| Formula | Symmetry | Theory | Result |
|---|---|---|---|
| TiFeCoGa | F-43m | DFT (r2SCAN) | elastic stiffness constant C11 378 GPa; elastic stiffness constant C12 132 GPa; elastic stiffness constant C44 147 GPa |
| La6Bi3SbTe2 | C2/m | r2SCAN+rVV10 | elastic stiffness constant C46 -9.9 GPa |
| ordered CaSe0.2S0.8 | C2/m | DFT (r2SCAN) | elastic stiffness constant C44 38.4 GPa; elastic stiffness constant C55 43.5 GPa; elastic stiffness constant C66 50.7 GPa; elastic stiffness constant C15 -3.5 GPa; elastic stiffness constant C25 -7.5 GPa; elastic stiffness constant C35 10.9 GPa |
| Fe3TiSb2(PO4)6 | P1 | r2SCAN+U | elastic stiffness constant C11 128 GPa; elastic stiffness constant C12 30.3 GPa; elastic stiffness constant C13 41.4 GPa; elastic stiffness constant C22 123 GPa; elastic stiffness constant C23 38.0 GPa; elastic stiffness constant C33 85.6 GPa |
| MnN4H8Cl2 (dichlorobis(hydrazine)manganese(II)) | C2/m | r2SCAN+rVV10 | elastic stiffness constant C11 53.6 GPa; elastic stiffness constant C12 18.5 GPa; elastic stiffness constant C13 19.0 GPa; elastic stiffness constant C22 40.0 GPa; elastic stiffness constant C23 18.3 GPa; elastic stiffness constant C33 62.3 GPa |
| Sr3Si4 | P4_2/mnm | DFT (r2SCAN) | elastic stiffness constant C11 67.0 GPa; elastic stiffness constant C12 23.1 GPa; elastic stiffness constant C13 30.8 GPa; elastic stiffness constant C33 69.4 GPa; elastic stiffness constant C44 33.3 GPa; elastic stiffness constant C66 29.1 GPa |
| La3ZnAl2 | P-3m1 | DFT (r2SCAN) | elastic stiffness constant C11 93.4 GPa; elastic stiffness constant C12 29.9 GPa; elastic stiffness constant C13 21.8 GPa; elastic stiffness constant C33 105 GPa; elastic stiffness constant C44 24.7 GPa; elastic stiffness constant C14 -12.7 GPa |
| Fr3WH7 | Fmm2 | DFT (r2SCAN) | elastic stiffness constant C44 8.3 GPa; elastic stiffness constant C55 8.5 GPa; elastic stiffness constant C66 9.2 GPa |
| LaCrGeO5 | Pbam | r2SCAN+U | elastic stiffness constant C44 55.6 GPa; elastic stiffness constant C55 86.1 GPa; elastic stiffness constant C66 94.8 GPa |
| ZnMn3F8 | C222 | r2SCAN+U | elastic stiffness constant C11 57.8 GPa; elastic stiffness constant C12 33.3 GPa; elastic stiffness constant C13 43.1 GPa; elastic stiffness constant C22 69.5 GPa; elastic stiffness constant C23 37.9 GPa; elastic stiffness constant C33 114 GPa |
| Y4ScSe5 | I4/mmm | DFT (r2SCAN) | elastic stiffness constant C11 126 GPa; elastic stiffness constant C12 87.4 GPa; elastic stiffness constant C13 40.0 GPa; elastic stiffness constant C33 173 GPa; elastic stiffness constant C44 19.4 GPa; elastic stiffness constant C66 90.1 GPa |
| Na2Cu4S3 | C2/m | DFT (r2SCAN) | elastic stiffness constant C46 -2.2 GPa |
| MnSi4P4 | P1 | DFT (r2SCAN) | elastic stiffness constant C44 85.2 GPa; elastic stiffness constant C55 109 GPa; elastic stiffness constant C66 99.7 GPa; elastic stiffness constant C14 -6.9 GPa; elastic stiffness constant C15 6.2 GPa; elastic stiffness constant C16 8.1 GPa |
| LaFe2GeC | Cmcm | DFT (r2SCAN) | elastic stiffness constant C11 194 GPa; elastic stiffness constant C12 56.1 GPa; elastic stiffness constant C13 96.2 GPa; elastic stiffness constant C22 211 GPa; elastic stiffness constant C23 39.8 GPa; elastic stiffness constant C33 177 GPa |
| AgTiS2 | P6_3/mmc | DFT (r2SCAN) | elastic stiffness constant C11 120 GPa; elastic stiffness constant C12 29.5 GPa; elastic stiffness constant C13 51.1 GPa; elastic stiffness constant C33 251 GPa; elastic stiffness constant C44 7.3 GPa |
| EuMgGe | Pnma | DFT (r2SCAN) | elastic stiffness constant C44 45.2 GPa; elastic stiffness constant C55 33.7 GPa; elastic stiffness constant C66 48.5 GPa |